1. gaseous ZrCl4(py)⁻, doublet, anion of: tetrachloro(pyridine)zirconium: ωB97X-D3(BJ) Hirshfeld spin population on the pyridine ligand 0.83